Computed values

crystal & system & functional & remark & result \\
\hline
dissociation of adsorbed CH$_{3}$CH$_{2}$I into adsorbed CH$_{2}$CH$_{2}$I and H on PF$_{3}$-precovered Mo(110) (3.6 PF$_{3}$ per nm²) & slab cell with a surface area of 1.12 nm² & r²SCAN+rVV10//rev-vdW-DF2 & the same calculation in rev-vdW-DF2 missed its lab check on clean surfaces' barriers; the saddle is mainly another motion than the bond's breaking; further bonds break past the saddle & E$_{TS}$ − E$_{IS}$, with the adsorbed reactant as initial state 0.19 eV; reverse reaction barrier with respect to separately adsorbed products 0.83 eV \\
reaction HCOOH* → HCO* + OH* on Rh(211) precovered with 1.7 (EtCp) per nm² & slab cell with a surface area of 1.78 nm² & optB88-vdW//rev-vdW-DF2 & the same calculation in rev-vdW-DF2 missed its lab check on clean surfaces' barriers & E$_{TS}$ − E$_{IS}$, with the adsorbed reactant as initial state 0.56 eV; reverse reaction barrier with respect to separately adsorbed products 1.12 eV \\
reaction Ru(CH2CHCH2)2(cod)* → Ru(CH2CHCH2)(CH2CHCH)(cod)* + H* on Ru(0001) precovered with 7.5 CO per nm² & 1.59 nm² cell, cod: 1,5-cyclooctadiene & RPBE//rev-vdW-DF2 & the reactant is unbound in this method, so this means little & E$_{TS}$ − E$_{IS}$, with the adsorbed reactant as initial state 0.68 eV \\
RuCl₂(CO)₃* dissociation to RuCl(CO)₃* + Cl* on the (100) face of Al-terminated RuAl carrying 3.7 C₂H₅ per nm² & 1.07 nm² surface supercell & rev-vdW-DF2 & this method missed its lab check on clean surfaces' barriers; the layer rearranges into a higher form than its reference, and a lower one may exist & E$_{TS}$ − E$_{IS}$, with the adsorbed reactant as initial state 0.58 eV; apparent activation energy relative to the gas-phase reactant -2.91 eV \\